* Al₃Pt₁₇Tm₄ (Pmmm, No. 47): r²SCAN atomic volume 16.0 A^3/atom